Computed values

Sn2CGe (R3m) by PBE -> unit-cell parameter a 3.965 Å, c-axis length 20.14 Å
wurtzite gallium nitride, S incorporated on the N sublattice (S_N), biaxial ε_∥ = -0.75% on (0001), doping level 1/18 by PBEsol -> unit-cell parameter a 3.159 Å, c-axis length 5.330 Å, mean dopant–neighbour distance over the 4 closest atoms 2.255 Å, relative change in mean atomic volume 2.373 %
CuInAl (Fmmm) by PBEsol -> lowest zone-center optical phonon frequency (negative if imaginary) 83.11 1/cm
TiNbO4, (100)-oriented film, t_film ≈ 13 Å, surface ∥ parent {110}_tet, S replacing the outermost O by PBEsol -> work function Φ 5.4 eV
ordered Na0.5Li0.5Ta0.75Nb0.25O3 (R3) by LDA (remark: doubtful: it includes the strain energy of another functional's geometry) -> excess enthalpy over a mechanical mixture of R3 NaLiTa2O6 and R3 NaLiNb2O6 0.498 meV atom⁻¹
K4ZnAs2 (R-3m), (11-20) facet, 5.7 Å thick by PBEsol+D3(BJ) (remark: doubtful: it includes the strain energy of another functional's geometry) -> surface energy per unit area 0.5 J/m^2
ordered Hf0.25Zr0.75C (Pm-3m), vanadium incorporated on the Zr sublattice, 1 out of 12 by r²SCAN -> unit-cell parameter a 4.663 Å, mean dopant–neighbour distance over the 6 closest atoms 2.250 Å, relative change in mean atomic volume -1.984 %
TiPdGe (P-62m), (10-10) facet, 7.6 Å thick by PBE -> computed band gap 0.0 eV
ordered AlAs0.25P0.75 (P-43m) by PBE -> theoretical density 2.656 g/cc, mean NN distance 2.403 Å, unit-cell parameter a 5.566 Å, mean interatomic distance between phosphorus and its 4 nearest neighbouring atoms 2.396 Å, mean interatomic distance between arsenic and its 4 nearest neighbouring atoms 2.453 Å
cooperite (platinum(II) sulfide), (101) facet, 9.0 Å thick by PBEsol -> surface energy per unit area 1.0 J/m^2
SnGeSi4O12 (C2) by PBE -> mean atomic volume 14 Å^3/atom
MoSTe, ultrathin sheet by Stillinger-Weber (force field) -> average in-plane Young's modulus of the sheet 75.23 N/m
HfSnSe4 (P2/m) by PBE (remark: doubtful: it includes the strain energy of another functional's geometry) -> E_form -0.8 eV atom⁻¹
Sn5ZnO6 (Pmm2), ultrathin sheet, thickness 1 layer by SevenNet-0+D3(BJ) (machine-learned potential) -> E_form -1.2 eV atom⁻¹
4H-silicon carbide, B incorporated on the C sublattice (B_C) (site 2 of 2), 1 out of 16 by r²SCAN (remark: doubtful: it includes the strain energy of another functional's geometry) -> substitution energy 2.4 eV
Ag3Cl2Br (Immm), (100) facet, 4.0 Å thick by PET-MAD-S 1.6+D3(BJ) (machine-learned potential) -> surface energy per unit area 0.3 J/m^2